Computed values

r2SCAN predicts that monoclinic Hf2ZrNi2Pd2P4 (space group Pm, no. 6) has an electronic density of states N(E_F) with SO coupling of 0.17 per eV per atom.
r2SCAN gives Mg5NiPd2In2 (space group P4/mbm) a Re(ε) at 633 nm of -20 and an ε_2 at 633 nm of 18.
r2SCAN+rVV10 predicts that Cu3InTe4 (space group P-4m2) has a volume per atom of 27.0 Å3/atom.
HSE06 gives triclinic AgPdO(PO4) (space group P-1, no. 2) a calculated minimum direct energy gap of 0.68 eV.
HSE06 predicts that Na3MoF6 (space group P21/c) has a calculated minimum direct energy gap of 4.47 eV.
r2SCAN predicts that 193Ir Mössbauer spectroscopy of orthorhombic TiV2Ir (space group Ama2, no. 40) has a δ_IS (Ir, rel. to Ir metal) of 2.28 mm/s.
r2SCAN gives orthorhombic Sr2RhPt (space group Amm2, no. 38) an interband contribution to ε_2 at 3 eV of 11 and an interband contribution to ε_2 at 5 eV of 5.3.
r2SCAN gives orthorhombic LaInO3 (space group Imma, no. 74) a number of electrons in occupied 5p states per In atom of 0.7, an occupied In 5p band center relative to the valence band maximum of -2.85 eV, a number of electrons in occupied 2p states per O atom of 4.9 and an occupied O 2p band center relative to the valence band maximum of -1.70 eV.
r2SCAN gives hexagonal ErCd2 (space group P6/mmm, no. 191) a σ_abs/V for a small spherical nanoparticle in water at λ = 400–700 nm of 22 μm²/μm³ and a σ_abs/V for a small spherical nanoparticle in water at λ = 700–1350 nm of 6.4 μm²/μm³.
r2SCAN gives monoclinic SrSc2F8 (space group C2/m, no. 12) a number of electrons in occupied 3d states per Sc atom of 1.0, an occupied Sc 3d band center relative to the valence band maximum of -2.68 eV, a number of electrons in occupied 2p states per F atom of 5.6 and an occupied F 2p band center relative to the valence band maximum of -1.85 eV.
r2SCAN predicts that orthorhombic V3Mo2Cr (space group Cmmm, no. 65) has a magnetic moment of 0.00 μB per atom.
r2SCAN predicts that orthorhombic TiTaB4 (space group Immm, no. 71) has a modulus of rigidity (G) of 252 GPa, a modulus of elasticity in tension of 587 GPa, a Poisson coefficient of 0.16, a crystallographic density D_x of 8.54 g cm⁻³, a modulus of hydrostatic compression of 289 GPa and an A_U of 0.15.
r2SCAN+U predicts that monoclinic BaLa3Mn4O10 (space group Cc, no. 9) has a heat of formation of -2.86 eV per atom.
r2SCAN predicts that hexagonal TaMnSi (space group P-62m, no. 189) has a largest on-site spin moment (sphere-integrated) of 2.56 Bohr magnetons.
r2SCAN predicts that trigonal La2Au4SnSb (space group P-3m1, no. 164) has a resistivity–mean free path product along the worst axis of 35.5 ×10⁻¹⁶ Ω m².
r2SCAN+U gives Sr4GaMoO8 (space group Cmmm) a magnetic moment of 0.00 μB per atom.
r2SCAN gives tetragonal HfMnCo2Ir2Ga2 (space group P-4m2, no. 115) (remark: metallic, and in good metals electrons carry most of the heat) a Pugh ratio (K/G) of 2.42, a longitudinal wave speed c_L of 4.85 km s⁻¹, a shear sound velocity of 2.50 km s⁻¹, an average sound speed v_avg of 2.80 km s⁻¹, a T_Debye of 348 K and a minimum phonon thermal conductivity of 0.95 W/m-K.
r2SCAN gives trigonal BaSrMg2Sn2 (space group P-3m1, no. 164) a modulus of rigidity (G) of 21.6 GPa, a modulus of elasticity in tension of 52.1 GPa, a Poisson coefficient of 0.21, a crystallographic density D_x of 4.39 g cm⁻³, a modulus of hydrostatic compression of 22.6 GPa and an A_U of 4.5.
r2SCAN gives Nb12GaSn3 (space group Pmmm) an electronic density of states N(E_F) with SO coupling of 1.47 per eV per atom.
r2SCAN gives monoclinic Ca2Zn2Ga3 (space group C2/m, no. 12) a mean net atomic charge of Ca from Bader analysis of 1.32 e, a mean net atomic charge of Zn from Bader analysis of -0.46 e and a mean net atomic charge of Ga from Bader analysis of -0.58 e.
r2SCAN predicts that tetragonal Hf3ZrZn2 (space group P4/mmm, no. 123) has a σ_abs/V for a small spherical nanoparticle in water at λ = 400–700 nm of 14 μm²/μm³ and a σ_abs/V for a small spherical nanoparticle in water at λ = 700–1350 nm of 4.7 μm²/μm³.
r2SCAN gives cubic Sr3Ir4Zn4 (space group I-43m, no. 217) an interband contribution to ε_2 at 0.5 eV of 28, an interband contribution to ε_2 at 0.75 eV of 32, an interband contribution to ε_2 at 1 eV of 50, an interband contribution to ε_2 at 1.25 eV of 54, an interband contribution to ε_2 at 1.5 eV of 41 and an interband contribution to ε_2 at 2 eV of 19.
r2SCAN+rVV10 gives orthorhombic CsPbCl3 (space group Pnma) an electron effective mass along c of 0.38 m0, an a-axis electron effective mass of 0.42 m0 and an electron effective mass along [010] of 0.67 m0.
r2SCAN gives orthorhombic Sc8Fe2Ag (space group Imm2, no. 44) a C44 of 14.8 GPa, a C55 of 34.2 GPa and a C66 of 32.2 GPa.
HSE06 gives monoclinic Rb5AtCl4 (space group C2/m, no. 12) a calculated VBM–CBM gap of 4.40 eV.
r2SCAN+U predicts that BaCuInF7 (space group C2/c) has a number of electrons in occupied 5p states per Ba atom of 5.9, an occupied Ba 5p band center relative to the valence band maximum of -8.84 eV, a number of electrons in occupied 3d states per Cu atom of 9.1, an occupied Cu 3d band center relative to the valence band maximum of -2.26 eV, a number of electrons in occupied 5s states per In atom of 0.4 and an occupied In 5s band center relative to the valence band maximum of -5.01 eV.
r2SCAN predicts that orthorhombic CaAgO2 (space group Cmme, no. 67) has an average Bader volume of Ag of 15.8 Å3, an average Bader volume of Ca of 11.4 Å3 and an average Bader volume of O of 13.0 Å3.
r2SCAN predicts that tetragonal Ir5Ga4Al (space group P4/mmm, no. 123) has a resistivity–mean free path product along the worst axis of 19.7 ×10⁻¹⁶ Ω m².
r2SCAN+rVV10 gives triclinic C9H14O4S (space group P-1, no. 2) a mean net atomic charge of C from Bader analysis of 0.11 e, a mean net atomic charge of H from Bader analysis of 0.07 e, a mean net atomic charge of O from Bader analysis of -1.30 e and a mean net atomic charge of S from Bader analysis of 3.26 e.
r2SCAN predicts that cubic Cu2PdAl (space group F-43m, no. 216) has a Cu 3d projected DOS at the Fermi level (states/eV per Cu atom) of 0.10, a Pd 4d projected DOS at the Fermi level (states/eV per Pd atom) of 0.21 and an Al 3p projected DOS at the Fermi level (states/eV per Al atom) of 0.45.
r2SCAN+rVV10 gives rhombohedral Ca2AsP (space group R3m, no. 160) a m*_DOS (electrons) of 0.40 m0, a conduction-band effective DOS at room temperature of 6.4e+18 cm^-3, an energy separation to the next conduction band of 1.37 eV, a valence-band hole effective mass of 0.58 m0, a hole DOS mass m_dh of 0.89 m0 and an effective density of states for holes at room temperature of 2.1e+19 cm^-3.
r2SCAN gives orthorhombic Mn2Co3Ge (space group Cmmm, no. 65) a modulus of rigidity (G) of 106 GPa, a modulus of elasticity in tension of 266 GPa, a Poisson coefficient of 0.25, a crystallographic density D_x of 8.55 g cm⁻³, a modulus of hydrostatic compression of 178 GPa and an A_U of 0.43.